Calculated properties

Calculations on AcOH [R-3m] with r2SCAN yield a cell length a of 4.202 Å and a lattice parameter c of 20.86 Å.